Computed values

Task: estimate the DFT-PBEsol result for LuZrN2 (Pmma, #51).
Answer: bulk modulus 225 GPa

Task: estimate the DFT (r2SCAN) result for IrAl2 (Fm-3m).
Answer: bulk modulus 153 GPa

Task: estimate the r2SCAN+U result for CuVO3 (C2/c, #15).
Answer: bulk modulus 34 GPa

Q: What does DFT (r2SCAN) give for melilite-type Pb2ZnSi2O7?
A: The bulk modulus is 82 GPa.

Task: estimate the DFT (r2SCAN) result for Hf4V2O13 (C2/c, #15).
Answer: bulk modulus 179 GPa

Task: estimate the r2SCAN+rVV10 result for NaMg2GaTe4 (Pnma, #62).
Answer: bulk modulus 15 GPa

Task: estimate the r2SCAN+rVV10 result for HgWSe2 (P63/mmc).
Answer: bulk modulus 44 GPa

Task: estimate the DFT (r2SCAN) result for Ni8OSe15 (P1).
Answer: bulk modulus 72 GPa

Q: What does DFT (r2SCAN) give for Hf5SiN3 (P63mc, #186)?
A: The bulk modulus is 208 GPa.

Task: estimate the DFT (r2SCAN) result for Mn5Rh4Au4Sn (P4/nmm).
Answer: bulk modulus 155 GPa

Q: What does r2SCAN+rVV10 give for AgBiS2 (R-3m)?
A: The bulk modulus is 73 GPa.

Task: estimate the DFT (r2SCAN) result for ScCoC2 (P4/nmm, #129).
Answer: bulk modulus 216 GPa

Q: What does DFT (r2SCAN) give for Na6WN4 (P63mc)?
A: The bulk modulus is 54 GPa.

Q: What does DFT (r2SCAN) give for Hf2B2O7 (Pnma, #62)?
A: The bulk modulus is 213 GPa.

Task: estimate the DFT (r2SCAN) result for ζ-vanadium pentoxide (C2/m, #12).
Answer: bulk modulus 64 GPa
Experimentally, V2O5 (Pmmn) has a bulk modulus of 50 GPa.

Task: estimate the DFT (r2SCAN) result for Hf3Ta2Si3N (P63/mcm, #193).
Answer: bulk modulus 204 GPa

Task: estimate the DFT (r2SCAN) result for Ni6Ag3Cd2In13 (Amm2, #38).
Answer: bulk modulus 88 GPa

Q: What does r2SCAN+rVV10 give for chalcopyrite ZnSnP2 (I-42d)?
A: The bulk modulus is 76 GPa.
Experiment gives it a bulk modulus of 69.4 GPa (chalcopyrite, 298 K).

Task: estimate the r2SCAN+rVV10 result for Sc3Sb2Te (Immm).
Answer: bulk modulus 71 GPa

Task: estimate the DFT-PBEsol result for Ru2TaSb (I4/mmm, #139).
Answer: bulk modulus 246 GPa

Task: estimate the DFT (r2SCAN) result for CaCu3Al2 (Pnma, #62).
Answer: bulk modulus 79 GPa

Task: estimate the DFT (r2SCAN) result for SmFeC2 (Amm2, #38).
Answer: bulk modulus 148 GPa

Task: estimate the DFT (r2SCAN) result for KNa3Al4Te6 (C2/m).
Answer: bulk modulus 23 GPa

Q: What does r2SCAN+rVV10 give for triclinic tungsten trioxide?
A: The bulk modulus is 47 GPa.
In experiments on WO3 (P21/c), the bulk modulus is 27 GPa.

Q: What does DFT (r2SCAN) give for SrLa3Sc2Mg2Ge4H3 (P4/nmm)?
A: The bulk modulus is 62 GPa.

Q: What does DFT (r2SCAN) give for ZnSc3InGa4TiO15 (C2, #5)?
A: The bulk modulus is 151 GPa.

Q: What does r2SCAN+rVV10 give for CuMgBeInTe4 (Pc, #7)?
A: The bulk modulus is 50 GPa.

Q: What does r2SCAN+rVV10 give for NaSr4Ni4PtCu2 (P-3m1, #164)?
A: The bulk modulus is 36 GPa.

Task: estimate the DFT-PBEsol result for Sc3C2 (Fddd, #70).
Answer: bulk modulus 105 GPa

Q: What does r2SCAN+rVV10 give for Nd3AsTe3 (I4132, #214)?
A: The bulk modulus is 43 GPa.

Task: estimate the DFT (r2SCAN) result for V2GeAs (P21/m, #11).
Answer: bulk modulus 92 GPa

Q: What does DFT (r2SCAN) give for ZrTiRh6 (P63/mmc, #194)?
A: The bulk modulus is 238 GPa.